{"compound": "amorphous InGaZnO₄ quenched at 270 K/ps", "system": "O atom (bonded to 1 In, 1 Ga and 1 Zn; to 2 In, 1 Ga and 1 Zn without the defect; 3.06 Å from the defect) at an O vacancy holding two H (charge 0; as two H on metals; the missing O was bonded to 2 In and 1 Ga; nearest metals Ga at 1.8 Å, In at 2.3 Å, Zn at 2.8 Å, In at 2.9 Å and Zn at 3.5 Å)", "method": "DFT (r2SCAN)", "remark": "such values missed their lab check; a learned potential made the glass; includes a lasting rearrangement of the glass", "C_Q(¹⁷O) [MHz]": 3.12, "asymmetry parameter of the nuclear quadrupole interaction": 0.78}
{"compound": "amorphous Ga2O3", "system": "O atom (bonded to 3 Ga; 2.30 Å from the defect) at interstitial H (charge -1; as a hydroxyl; nearest metals Ga at 2.4 Å, Ga at 2.4 Å, Ga at 2.8 Å, Ga at 3.2 Å and Ga at 3.4 Å)", "method": "LAK on r2SCAN geometries", "remark": "such values missed their lab check; a learned potential made the glass; metals trap two of the electrons, and in HSE06 such forms are almost never as stable as charge +1; includes a lasting rearrangement of the glass", "C_Q(¹⁷O) [MHz]": 5.06}
{"compound": "amorphous In-Ga-Zn-O (In:Ga:Zn = 3:2:1)", "system": "O atom (bonded to 3 In and 2 Zn at 2.00 to 2.45 Å), quenched sample no. 2, free of defects", "method": "HSE06 on r2SCAN geometries", "remark": "such values missed their lab check; a learned potential made the glass", "C_Q(¹⁷O) [MHz]": 1.19}